DFT results

B2 CsCl / DFT (r2SCAN) / Hill-averaged shear modulus G$_{H}$ 11.18 GPa / Young's modulus (Voigt–Reuss–Hill average) 27.97 GPa / elastic stiffness c11 37.49 GPa / elastic stiffness c12 9.35 GPa / elastic stiffness c44 9.58 GPa [experiment: shear modulus = 10.1 GPa (298 K, Hill average of single-crystal elastic constants, ultrasonic), Young's modulus = 25 GPa (cubic, polycrystal, 293 K), C11 = 36.44 GPa (single crystal, 298 K), C12 = 9.2 GPa (cesium chloride), C44 = 8 GPa (CsCl structure, single crystal, 298 K, adiabatic, ultrasonic)]
trigonal SrAl$_{2}$Si$_{2}$ [P$\bar{3}$m1, trigonal] / PET-OMAD-S (machine-learned potential) / Hill-averaged shear modulus G$_{H}$ 35.17 GPa / Young's modulus (Voigt–Reuss–Hill average) 87.66 GPa / elastic stiffness c11 116.0 GPa / elastic stiffness c12 36.54 GPa / elastic stiffness c13 32.24 GPa / elastic stiffness c33 88.86 GPa
trigonal B$_{8}$P$_{7}$N [P3m1, trigonal] / PET-OMAD-S (machine-learned potential) / Hill-averaged shear modulus G$_{H}$ 152.2 GPa / Young's modulus (Voigt–Reuss–Hill average) 355.1 GPa / highest zone-center phonon frequency of the computed cell 848.5 1/cm / mixing energy relative to BN and BP in the P63mc structure 154.6 meV atom⁻¹ / polycrystalline Poisson's ratio ν (Hill average) 0.166 / empirical-model Hv 22.99 GPa
AlBN2 [Pm], +5.4% shear strain between [010] and [100] / rev-vdW-DF2 / Hill-averaged shear modulus G$_{H}$ 75.95 GPa / Young's modulus (Voigt–Reuss–Hill average) 192.4 GPa / energy difference ΔE with respect to the unstrained lattice 2.593 meV atom⁻¹ / shear component of the stress tensor 1.610 GPa / polycrystalline Poisson's ratio ν (Hill average) 0.267
tetragonal ZrCO$_{4}$ [I4$_{1}$/amd, tetragonal] / PET-OMAD-S (machine-learned potential) / Hill-averaged shear modulus G$_{H}$ 116.8 GPa / Young's modulus (Voigt–Reuss–Hill average) 296.7 GPa / elastic stiffness c11 387.8 GPa / elastic stiffness c12 27.20 GPa / elastic stiffness c13 159.9 GPa / elastic stiffness c33 572.3 GPa
cubic Ag$_{3}$Pb [Pm$\bar{3}$m, cubic] / DFT (PBEsol) / Hill-averaged shear modulus G$_{H}$ 19.98 GPa / Young's modulus (Voigt–Reuss–Hill average) 55.69 GPa / highest zone-center phonon frequency of the computed cell 131.2 1/cm / alloy formation energy referenced to the Fm$\bar{3}$m phases of lead and silver 94.33 meV atom⁻¹ / polycrystalline Poisson's ratio ν (Hill average) 0.394 / longitudinal acoustic velocity (polycrystalline average) 3.152 km s⁻¹
trigonal IrRhCu$_{2}$ [P3m1, trigonal] / PET-OMat-S (machine-learned potential) / Hill-averaged shear modulus G$_{H}$ 90.67 GPa / Young's modulus (Voigt–Reuss–Hill average) 236.4 GPa / elastic stiffness c11 367.9 GPa / elastic stiffness c12 149.7 GPa / elastic stiffness c13 115.8 GPa / elastic stiffness c33 320.4 GPa
B2 IrAl / PET-OMAD-S (machine-learned potential) / Hill-averaged shear modulus G$_{H}$ 113.7 GPa / Young's modulus (Voigt–Reuss–Hill average) 292.3 GPa / elastic stiffness c11 349.6 GPa / elastic stiffness c12 165.8 GPa / elastic stiffness c44 131.0 GPa / polycrystalline Poisson's ratio ν (Hill average) 0.285